Compound & Space group & Theory & Result \\
\hline
ScMgIn6 & P4/mmm & r2SCAN & Mg–In nearest-neighbor distance 3.19 Å; closest In–In contact distance 3.20 Å; Sc–In nearest-neighbor distance 3.20 Å \\
monoclinic Th3Ir2Ge4 & C2/m & r2SCAN & Ir–Ge nearest-neighbor distance 2.45 Å; Th–Ir nearest-neighbor distance 2.97 Å; Th–Ge nearest-neighbor distance 3.04 Å \\
ZrNb2Rh5 & Pbam & r2SCAN & Nb–Rh nearest-neighbor distance 2.60 Å; Zr–Rh nearest-neighbor distance 2.70 Å \\
orthorhombic NaGe3As3 & Pmc2_1 & r2SCAN+rVV10 & Ge–As nearest-neighbor distance 2.42 Å; Na–Ge nearest-neighbor distance 3.00 Å \\
Pd8ZnBi2 & C2/m & r2SCAN & Pd–Zn nearest-neighbor distance 2.65 Å; Pd–Bi nearest-neighbor distance 2.73 Å; closest Pd–Pd contact distance 2.73 Å \\
monoclinic UCl2F2 & C2/m & r2SCAN+rVV10 & U–F nearest-neighbor distance 2.01 Å; U–Cl nearest-neighbor distance 2.74 Å \\
orthorhombic Na2VBr4 & Cmmm & r2SCAN+U+rVV10 & V–Br nearest-neighbor distance 2.67 Å; Na–Br nearest-neighbor distance 2.89 Å \\
tetragonal Rb2KZnF6 & I4/m & r2SCAN & Zn–F nearest-neighbor distance 1.92 Å; K–F nearest-neighbor distance 2.49 Å; Rb–F nearest-neighbor distance 2.95 Å \\
AgZn3(CO3)4 & C2 & r2SCAN & C–O nearest-neighbor distance 1.27 Å; Zn–O nearest-neighbor distance 2.02 Å; Ag–O nearest-neighbor distance 2.26 Å \\
orthorhombic C4H10O2SSn & Pnma & r2SCAN+rVV10 & H–C nearest-neighbor distance 1.09 Å; C–O nearest-neighbor distance 1.26 Å; H–S nearest-neighbor distance 1.34 Å; Sn–C nearest-neighbor distance 2.13 Å \\
rhombohedral Sb2(SO4)3 & R-3c & r2SCAN & S–O nearest-neighbor distance 1.45 Å; Sb–O nearest-neighbor distance 2.06 Å \\
monoclinic Ca2Ir2Al3 & C2/m & r2SCAN & Ir–Al nearest-neighbor distance 2.51 Å; Ca–Ir nearest-neighbor distance 2.97 Å \\
tetragonal Cs3IrCl7 & P4/mbm & r2SCAN+rVV10 & Ir–Cl nearest-neighbor distance 2.31 Å; Cs–Cl nearest-neighbor distance 3.41 Å \\
orthorhombic Gd2Ir2Cu & Immm & r2SCAN & Ir–Cu nearest-neighbor distance 2.59 Å; Gd–Ir nearest-neighbor distance 2.88 Å \\
monoclinic PdAgZn2 & P2/m & r2SCAN & Pd–Zn nearest-neighbor distance 2.61 Å; Ag–Zn nearest-neighbor distance 2.68 Å \\
tetragonal FrNa2NbO4 & I-42m & r2SCAN & Nb–O nearest-neighbor distance 1.86 Å; Na–O nearest-neighbor distance 2.42 Å; Fr–O nearest-neighbor distance 2.99 Å \\
monoclinic Ba3Cu17AgP6 & C2/m & r2SCAN & Cu–P nearest-neighbor distance 2.28 Å; closest Cu–Cu contact distance 2.47 Å; Cu–Ag nearest-neighbor distance 2.66 Å; Ba–P nearest-neighbor distance 3.36 Å \\
hexagonal Y2Fe17 & - & r2SCAN & closest Fe–Fe contact distance 2.37 Å; Y–Fe nearest-neighbor distance 2.94 Å \\
rhombohedral Rb2BaP2O7 & R32 & r2SCAN & P–O nearest-neighbor distance 1.52 Å; Ba–O nearest-neighbor distance 2.66 Å; Rb–O nearest-neighbor distance 2.94 Å \\
orthorhombic CaHfRu6B4 & Pmmm & r2SCAN & Ru–B nearest-neighbor distance 2.15 Å; Hf–Ru nearest-neighbor distance 2.96 Å; closest Ca–Ca contact distance 2.97 Å \\
monoclinic Na2PuZrTe4 & P2/m & r2SCAN+rVV10 & Zr–Te nearest-neighbor distance 2.97 Å; Pu–Te nearest-neighbor distance 3.11 Å; Na–Te nearest-neighbor distance 3.12 Å \\
Ca2Pd5Ga5 & Pmmm & r2SCAN & Pd–Ga nearest-neighbor distance 2.55 Å; Ca–Pd nearest-neighbor distance 2.92 Å \\
monoclinic Ru5Ir & Cm & r2SCAN & closest Ru–Ru contact distance 2.63 Å; Ru–Ir nearest-neighbor distance 2.65 Å \\
orthorhombic Na2Zn2Si2O7 & Ama2 & r2SCAN & Si–O nearest-neighbor distance 1.61 Å; Zn–O nearest-neighbor distance 1.89 Å; Na–O nearest-neighbor distance 2.32 Å \\
YCoGa3 & Pm-3m & r2SCAN & Co–Ga nearest-neighbor distance 2.61 Å; Y–Ga nearest-neighbor distance 2.91 Å \\
orthorhombic TaW6Mo5 & Immm & r2SCAN & W–Mo nearest-neighbor distance 2.72 Å; Ta–W nearest-neighbor distance 2.76 Å \\
monoclinic CsKMnI4 & P2_1/m & r2SCAN+U+rVV10 & Mn–I nearest-neighbor distance 2.69 Å; K–I nearest-neighbor distance 3.49 Å; Cs–I nearest-neighbor distance 3.75 Å \\
tetragonal Zr8RhPd3 & P4/mmm & r2SCAN & Zr–Rh nearest-neighbor distance 2.85 Å; Zr–Pd nearest-neighbor distance 2.90 Å \\
monoclinic C12H18O5 & Pc & r2SCAN+rVV10 & H–O nearest-neighbor distance 0.99 Å; C–H nearest-neighbor distance 1.09 Å; C–O nearest-neighbor distance 1.21 Å; closest C–C contact distance 1.49 Å \\
rhombohedral Gd2GeAt2 & R-3m & r2SCAN+rVV10 & Gd–Ge nearest-neighbor distance 2.93 Å; Gd–At nearest-neighbor distance 3.26 Å \\
K2AcIrO6 & C2/m & r2SCAN & Ir–O nearest-neighbor distance 1.89 Å; Ac–O nearest-neighbor distance 2.45 Å; K–O nearest-neighbor distance 2.88 Å \\
orthorhombic Y3Ga2Al7 & Cmmm & r2SCAN & closest Al–Al contact distance 2.45 Å; Ga–Al nearest-neighbor distance 2.46 Å; Y–Al nearest-neighbor distance 2.95 Å; Y–Ga nearest-neighbor distance 3.18 Å \\